{"formula": "Al5AgSe8", "sg": "F-43m, No. 216", "case": "ε_biax = -1.5% in the (001) plane", "xc": "HSE06@PBE", "calculated direct band gap [eV]": 1.378}